First-principles data

GGA-PBE run on ordered PtSi0.75Ge0.25 in Pm, +3% equibiaxial strain in (001) finished: density of states within about 0.2 eV of the Fermi energy = 0.266 states/eV per atom, strain-induced change in total energy = 18.86 meV/atom, average in-plane normal stress (+ tensile, − compressive) = 6.022 GPa
GGA-PBEsol run on Ti2Mo2CN in Cmmm finished: density of states within about 0.2 eV of the Fermi energy = 0.708 states/eV per atom
PW91 run on CoNiB2 in Pmn21, -1.5% uniaxial strain along [100] finished: density of states within about 0.2 eV of the Fermi energy = 0.449 states/eV per atom
r²SCAN run on CdIn2GeO6 in P-6m2, at a pressure of 10 GPa finished: density of states within about 0.2 eV of the Fermi energy = 0.072 states/eV per atom
LDA run on BeCdSeTe in R3m finished: density of states within about 0.2 eV of the Fermi energy = 0.293 states/eV per atom, average electron speed at the Fermi level = 5.596 10⁵ m/s
GGA-PBEsol run on CoGe in F-43m finished: density of states within about 0.2 eV of the Fermi energy = 0.617 states/eV per atom, relative energy vs. the C2/m polymorph = 811.2 meV/atom
rSCAN run on Ti2CN in Pmm2, under uniaxial strain of +1.6% in the [010] direction finished: density of states within about 0.2 eV of the Fermi energy = 0.650 states/eV per atom, average electron speed at the Fermi level = 2.465 10⁵ m/s
GGA-PBEsol run on SnSSe in P6_3mc finished: density of states within about 0.2 eV of the Fermi energy = 0.392 states/eV per atom
LDA run on Al3NPSb in Cm, under uniaxial strain of +1.5% in the [100] direction finished: density of states within about 0.2 eV of the Fermi energy = 0.177 states/eV per atom, strain-induced change in total energy = 1.896 meV/atom, uniaxial stress (+ tensile, − compressive) = 2.189 GPa
r²SCAN+rVV10 run on Hf2S2SeTe in P3m1 finished: density of states within about 0.2 eV of the Fermi energy = 0.111 states/eV per atom
GGA-PBEsol run on LaIr2 in Fd-3m (remark: doubtful) finished: density of states within about 0.2 eV of the Fermi energy = 0.571 states/eV per atom
GGA-PBE run on InAuSb2 in P3m1 finished: density of states within about 0.2 eV of the Fermi energy = 0.582 states/eV per atom, average electron speed at the Fermi level = 5.966 10⁵ m/s
r²SCAN run on Ag2CuSn in Pm, -1.2% equibiaxial strain in (001) finished: density of states within about 0.2 eV of the Fermi energy = 0.247 states/eV per atom, average in-plane normal stress (+ tensile, − compressive) = -0.996 GPa
LDA run on Ni3Ag3Sn2 in Pm, +2% equibiaxial strain in (001) finished: density of states within about 0.2 eV of the Fermi energy = 0.528 states/eV per atom, strain-induced change in total energy = 8.727 meV/atom, average in-plane normal stress (+ tensile, − compressive) = 4.385 GPa
GGA-PBE run on HfNbN2 in P4/mmm, under uniaxial strain of +2% in the [100] direction finished: density of states within about 0.2 eV of the Fermi energy = 0.433 states/eV per atom
GGA-PBEsol run on TaSe2, sheet, +3% uniaxial strain along a shortest lattice vector finished: density of states within about 0.2 eV of the Fermi energy = 0.775 states/eV per atom, strain-induced change in total energy = 7.765 meV/atom, in-plane uniaxial stress (+ tensile, − compressive) = 2.423 N/m
GGA-PBE run on barium disilicide (BaSi2) in P6/mmm finished: density of states within about 0.2 eV of the Fermi energy = 0.639 states/eV per atom, G_VRH = 19.18 GPa, aggregate Young's modulus Y (VRH) = 50.73 GPa, elastic stiffness coefficient c11 = 62.93 GPa, elastic stiffness coefficient c12 = 49.60 GPa, elastic stiffness coefficient c13 = 28.40 GPa
optB86b-vdW run on Rb2Sn2H5Br in P4/mmm (remark: doubtful) finished: density of states within about 0.2 eV of the Fermi energy = 0.058 states/eV per atom
LDA run on PtCdSeTe in P4/mmm, using the PtGeSeTe cell parameters finished: density of states within about 0.2 eV of the Fermi energy = 0.399 states/eV per atom
AM05 run on AuInS2 in P3m1 finished: density of states within about 0.2 eV of the Fermi energy = 0.157 states/eV per atom
WC run on Ti2PdNiSi4 in Pm (remark: doubtful) finished: density of states within about 0.2 eV of the Fermi energy = 0.330 states/eV per atom
GGA-PBEsol run on TaMo3 in Cmmm finished: density of states within about 0.2 eV of the Fermi energy = 0.470 states/eV per atom, average electron speed at the Fermi level = 7.107 10⁵ m/s, orientationally averaged unscreened plasma frequency = 7.202 eV, direction-averaged resistivity scaling figure of merit (ρ_0λ) = 8.395 10⁻¹⁶ Ω m²
LAK run on Nb6AlSb in Pm-3 finished: density of states within about 0.2 eV of the Fermi energy = 1.386 states/eV per atom
GGA-PBEsol run on Fe2Pt2PdNi3 in Pmm2, under uniaxial strain of -1.5% in the [001] direction finished: density of states within about 0.2 eV of the Fermi energy = 0.873 states/eV per atom, spin polarization near E_F = -56.33 %, maximum site-projected spin moment = 3.045 μ_B, strain-induced change in total energy = 1.702 meV/atom, uniaxial stress (+ tensile, − compressive) = -2.690 GPa